DFT results

According to DFT-r2SCAN, tetragonal Ba2YCu3O6 has an O2 release energy of 3.62 eV per molecule and a first-stage gravimetric O2 release capacity of 2.5 %. According to DFT-r2SCAN, RbTlO2 [R-3m] has an O2 release energy of 2.49 eV per molecule and a first-stage gravimetric O2 release capacity of 5.0 %.